Computed values

- CaMnTiN3 (space group #59): r2SCAN volume 11.6 Å^3/atom
- KBiTc2O6 (space group Pmn21): r2SCAN+rVV10 magnetic moment per atom 0.00 μB/atom
- Y3CuTe5 (space group #8): r2SCAN magnetic moment per atom 0.00 μB/atom
- hafnium tritelluride (space group #11): optB86b-vdW E_form -0.63 eV per atom
- Zr2CN (space group R-3m): r2SCAN shear modulus 180.5 GPa, Young modulus 436 GPa
- Y3GeO7 (space group #20): r2SCAN K_0 160 GPa
- MnPdAl2 (space group #139): r2SCAN volume 14.1 Å^3/atom
- NaNiCoVO6 (space group #5), start: HSE06: spin-polarised G0W0@HSE06 (with r2SCAN+U's spin-orbit coupling added) E_g (HSE06+G0W0+SOC) 2.56 eV, exchange splitting of the conduction band minimum from G0W0 on top of HSE06 including spin-orbit coupling 1.93 eV, onset of unoccupied d states measured from E_C (G0W0+SOC, HSE06 starting point) 0.00 eV
- Ti6Mo2Ge (space group #148): r2SCAN E_form -0.16 eV per atom
- SiB3N4 (space group #166): r2SCAN shear modulus 79 GPa, Young modulus 193 GPa
- LiSrP (space group P63/mmc): an optimally tuned hybrid (PBE-based) tuned fraction of short-range exact exchange 26.6 %, position variance ⟨r²⟩ − ⟨r⟩² of the tuning Wannier function 3.32 Å²
- NiFe2CrO6 (space group #146): r2SCAN maximum on-site magnetic moment 3.74 μB, magnetic polarization J 0.00 T, magnitude of the spin polarisation P at the Fermi energy 100 %, ferromagnetic stabilization energy relative to the lowest competing magnetic order -174 meV per magnetic atom
- In2SnTe (space group #122): r2SCAN volume 36.6 Å^3/atom
- AgCuGa2Se4 (space group #82), (121) face: r2SCAN specific surface energy 0.49 J m-2
- InGa3S6 (space group P1): r2SCAN+rVV10 magnetic moment per atom 0.00 μB/atom
- CsTlFe2O4 (space group #1): r2SCAN+rVV10 calculated E_gap 1.99 eV
- CrSnSeO4 (space group #1): r2SCAN+U+rVV10 magnetic moment per atom 0.00 μB/atom
- La8Fe4Ti4SiAs3N12 (space group #99): r2SCAN E_form -1.45 eV per atom
- Bi6IrO12 (space group #148): r2SCAN volume 14.2 Å^3/atom
- CuZnCoFeS4 (space group #17): r2SCAN+rVV10 maximum on-site magnetic moment 3.40 μB, magnetic polarization J 0.00 T, ferromagnetic stabilization energy relative to the lowest competing magnetic order -264 meV per magnetic atom
- LaMoN3 (space group R3c), (02-21) surface: r2SCAN specific surface energy 1.35 J m-2
- Ge2Sb4Se3 (space group #166): r2SCAN+D4 volume 27.9 Å^3/atom
- Zn2Al2O5 (space group #4): r2SCAN magnetic moment per atom 0.00 μB/atom
- Bi2IrO5 (space group C2/c): r2SCAN volumetric mass density 10.48 g/cm³, decomposition energy (negative if stable) 34 meV/atom, cohesive energy (E_coh) 4.37 eV per atom, D(E_F) 0.21 per eV per atom